Simulation summary

## a-SiO2/a-InGaZnO4 interface with a nearby oxygen vacancy, at a depth of 0.3 Å in amorphous SiO2 from interface 1, with 1 In, 1 Si and 1 Zn nearest neighbors
hybrid DFT (HSE06) results
remark: one site in one model; this method missed its lab check
isotropic 29Si hyperfine parameter at the most spin-polarized atom in charge state +1: -465.1 MHz

## HfF4 surface with (100) orientation, reaction HfI* + F* + SiI4(g) → HfI2* + SiFI3(g) at a top Hf atom (originally bonded to 6 F), in-plane supercell area: 1.52 nm2
HSE06-D3(BJ)//r2SCAN+rVV10 results
remark: not checked against measurements; a state may be metastable
ligand uptake energy (negative = exothermic): -0.08 eV

## bare monoclinic HfO2(-111), etch step *Hf + *OH + HF(g) → *Hf-F + H2O(g) (HF turning OH into H2O; once the site has reacted with 1 HF), 1.31 nm² cell
RPBE//r2SCAN+rVV10 results
remark: not checked against measurements
E_ads before reaction (negative = bound): -0.28 eV
energy of reaction between the separated reactants and the separated products: -0.35 eV
ΔE from separated reactants to adsorbed products, prior to desorption: -0.55 eV
E_des of the gaseous product: 0.20 eV

## F_O defect in a-In-Ga-Zn-O with a cation ratio of In:Ga:Zn = 1:4:1, at an O site with original bond lengths of 1.85, 1.90 and 2.13 Å (Ga–O) and 2.20 Å (Zn–O)
DD-PBE0 results
remark: a learned potential made the glass; not checked against measurements; one site in one model
ΔE_rxn of O vacancy filling (½F2 reference, charge 0 → +1, E_F = E_C, negative when favored): -3.90 eV
ΔE_rxn of O vacancy filling (½F2 reference, charge +2 → +1, E_F = E_C, negative when favored): -5.01 eV

## one K atom on free-standing single-layer 1T-PtSe2 with one Pt atom removed
r2SCAN+rVV10 results
remark: this method missed its lab check; the highest hop lies on one face, not in the crossing
energy at the penetration transition state, referenced to the free atom: -1.49 eV
E_TS for penetration vs. bulk K: -0.57 eV
relative energy of the pass-through transition state (zero: adatom on pristine sheet): 0.55 eV

## isolated Co atom on substrate-free 1T-SnS2 single layer with a cross-layer S vacancy pair on nearest-neighbour top and bottom sites
RPBE on r2SCAN+rVV10 geometries results
remark: not checked against measurements
activation energy for penetration of the sheet from the site where it lands: 1.64 eV

## the reaction Al(N(CH3)2)(Cp)* → Al(N(CH3)2)* + (Cp)* on Al-terminated θ-CuAl2(001)
RPBE//rev-vdW-DF2 results
activation energy (E_a) relative to the adsorbed reactant state: 0.64 eV

## bare CoSi2(111), ending in a Si-Co-Si trilayer, C atom (bonded to 3 H and N; one of 2 alike) of intact adsorbed HNMe2, coverage 0.91 per nm²
RPBE ΔSCF on r2SCAN+rVV10 geometries results
remark: its lab check passed, but had no case like this
E_B(C 1s) (E_F = 0, calibrated to one experimental line): 286.00 eV

## amorphous Al2O3 with 7.2 OH per 100 Å² of surface, reaction O-H* + MoCp2H2 → O-MoH(C5H5)2* + H2 (MoCp2H2 = bis(cyclopentadienyl)dihydridomolybdenum), 1.11 nm² periodic slab model
HSE06-D3(BJ)//r2SCAN+rVV10 results
remark: r2SCAN+rVV10 missed its lab check on barriers; one patch of a glass that a learned potential made; the slab has a lower form
surface reaction barrier starting from the adsorbed state: 2.77 eV
apparent activation energy relative to the separated reactants: 1.53 eV

## dehydrated surface of amorphous SiO2 bearing strained, exposed Si centers and 1.4 free OH groups per square nanometer, reaction O-H* + PH3 → O-PH2* + H2, 1.45 nm² periodic slab model
optB88-vdW//r2SCAN+rVV10 results
remark: not checked against measurements; one patch of a glass that a learned potential made; other bonds change too; the slab has a lower form
adsorbed-product state energy with respect to the isolated reactants: -0.02 eV
E(separated products) − E(separated reactants): 0.02 eV
by-product desorption energy: 0.04 eV

## the reaction Ru(acac)2(CO)2* → Ru(CH3C(O)CHC(CH2)O)(acac)(CO)2* + H* on Ru(0001) precovered with 1.3 acac per nm², 1.59 nm² cell, acac: acetylacetonate
RPBE//rev-vdW-DF2 results
remark: the barrier may be too high, as the path starts above the reactants' lowest state
TS energy shift, covered minus clean surface, gas-referenced: 0.57 eV

## amorphous In-Zn mixed oxide with a molar In-to-Zn ratio of 1:1, O atom (bonded to 3 In and 1 Zn; 3.19 Å from the defect) at an O vacancy holding two H (charge 0; as two H on metals; the missing O was bonded to 2 In and 1 Zn; nearest metals Zn at 1.9 Å, In at 2.0 Å, In at 2.1 Å, In at 3.1 Å and In at 3.4 Å)
DFT (r2SCAN) results
remark: such values missed their lab check; a learned potential made the glass; includes a lasting rearrangement of the glass
¹⁷O C_Q: 2.40 MHz
η_Q: 0.83